Calculated properties

Task: estimate the r2SCAN ΔSCF on r2SCAN+rVV10 geometries result for a surface Hf atom (bonded to 6 O, and to N of the adsorbate; 1.7 Å below the adsorbate-free surface's top heavy atom; one of 2 alike) beside the adsorbed product of the step O-H* + Hf(NEt2)4 → O-Hf(NEt2)3* + HNEt2 on hydroxylated ($\bar{1}$11) face of monoclinic-phase HfO$_2$ bearing 2.3 terminal and 2.3 bridging OH groups per square nanometer (areal coverage of 0.76 per square nanometer) (remark: its lab check passed, but had no case like this; its calibration, in a metal, may not carry over; the product may have lower forms; less sure for a transition metal in a compound).
Answer: Hf 4f7/2 core-level binding energy (CLBE, from the surface's pre-adsorption vacuum level, aligned to one measured peak) 21.35 eV

Task: estimate the HSE06 (relaxed in HSE06) result for H_i in amorphous InGaZnO$_4$ generated with a cooling rate of 3 K/ps (N = 168 atoms, sample 4, E$_F$ − E$_{CBM}$ = 0, with respect to ½H$_2$) (remark: a learned potential made the glass; the activation energy is too high, to judge by measurements).
Answer: combined formation (lowest) and long-range migration energy, E$_f$ + E$_b$, in the +1 charge state 0.36 eV

Task: estimate the ωB97M-V//r2SCAN+rVV10 result for the reaction O-H* + TiCl4 → O-TiCl3* + HCl at a full inhibitor layer of acetic acid (bound by AcOH + OH* → C2H3O2* + H2O; 3.4 per nm²), less one molecule per cell, on amorphous SiO2 with 4.1 OH per nm² (1.45 nm² cell) (remark: not checked against measurements; one patch of a glass that a learned potential made; the slab has a lower form).
Answer: E$_{TS}$ − E(separated reactants) 0.18 eV, activation barrier relative to the adsorbed state 1.05 eV, adsorbed-product state energy with respect to the isolated reactants -0.59 eV and energy of the separated products relative to the separated reactants -0.22 eV

Task: estimate the RPBE//rev-vdW-DF2 result for the reaction CH3N(CH2)CH2CN(CH3)CH3* → CH3N(CH)CH2CN(CH3)CH3* + H* on Co(0001).
Answer: activation energy from the adsorbed reactant 0.36 eV

Q: What does DD-RSH-CAM give for a gold interstitial defect in AlAs?
A: The d$_{min}$(Au–Al), q = +1 is 2.51 Å, the d$_{min}$(Au–Al), q = 0 is 2.49 Å and the d$_{min}$(Au–Al), q = -1 is 2.49 Å.

Q: What does HSE give for oxygen-vacancy–fluorine complex near the interface of an amorphous Al$_2$O$_3$ film on amorphous In$_3$GaZn$_2$O$_8$ (z = 0.4 Å into amorphous Al$_2$O$_3$, with z = 0 at interface 1) (remark: one site in one model; not checked against measurements)?
A: The detachment energy of fluorine as a free atom, with the charge state staying at +1 is 7.38 eV.

Task: estimate the B3LYP-D4/C-PCM result for the second intermediate in the aqueous cleavage of the Si-O bond of SiH-O at a corner of the cage Si4O6, whose other corners bear H (a cluster model of hydrogen silsesquioxane) by water (helped by H3PO4) (3 further explicit waters, etchant at 1 mol/L, associative path; at this point: adduct).
Answer: Si-O bond distance (bond to the leaving group) 1.781 Å

Q: What does LDA give for wurtzite Al$_{0.75}$Sc$_{0.25}$N alloyed with Ca and Si at 2.08% and 2.08% of the cation sites, respectively (cell and ions relaxed to zero stress, single Al$_{34}$Sc$_{12}$SiCaN$_{48}$ SQS cell) (remark: not checked against measurements)?
A: The lattice parameter a is 3.208 Å and the c-axis lattice constant is 4.964 Å.

Q: What does vdW-DF2 give for CoCp(CO)2 adsorbed on TiN(111), with a full layer of O in the places of the next N (adsorbed without dissociation, 1.08/nm²) (remark: not checked against measurements; an idealized termination)?
A: The E$_{ads}$ (negative for stable adsorption) is -0.58 eV.

Task: estimate the LAK on r2SCAN geometries result for an O atom (bonded to 3 Ga; 3.86 Å from the defect) at interstitial H (charge -1; as a hydroxyl; nearest metals Ga at 2.4 Å, Ga at 2.7 Å, Ga at 2.8 Å, Ga at 2.9 Å and Ga at 3.1 Å) in glassy Ga$_2$O$_3$ (remark: such values missed their lab check; a learned potential made the glass; metals trap two of the electrons, and in HSE06 such forms are almost never as stable as charge +1; the sign means little, as η is near 1).
Answer: nuclear quadrupole coupling constant C_Q of ¹⁷O -4.45 MHz

Q: What does HSE06 on r2SCAN geometries give for a Ga atom (neighbours O at 1.78, 1.78 and 1.86 Å; nearest metal Zn at 3.03 Å; 1.82 Å from the defect) with the most spin in its sphere at an O vacancy (charge +1; the missing O was bonded to 1 Ga and 3 Zn; nearest metals Ga at 1.8 Å, Zn at 1.9 Å, Zn at 2.1 Å, Zn at 2.6 Å and Zn at 3.3 Å) in In-Ga-Zn oxide (amorphous, 1:3:6 metal atomic ratio) (remark: not checked against measurements; a learned potential made the glass; this method's Ga and In couplings were 30 to 70% too small in two measured radicals; the isotropic part lacks core polarization; this form is never the stable one in HSE06)?
A: The Fermi contact term of the ⁶⁹Ga nucleus is 579 MHz, the principal hyperfine parameter A$_{ii}$(⁶⁹Ga), smallest by absolute value is 534 MHz, the ⁶⁹Ga HFC tensor principal value of intermediate magnitude is 539 MHz and the largest-magnitude ⁶⁹Ga A-tensor principal component is 663 MHz.

Task: estimate the one-shot HSE06 on r2SCAN+rVV10 orbitals and geometries result for a free-standing (11-20) film of 5 cation layers cut from hexagonal (P-3m1) La2O3 (indexing cell: 3.9 × 3.9 × 6.1 Å, adsorbates: none) (remark: not checked against measurements; the k-mesh can miss a band edge).
Answer: IP (average of both sides) 4.79 eV, electron affinity referenced to the mean vacuum level of the two surfaces 0.87 eV and calculated band gap (counting any surface states) 3.9 eV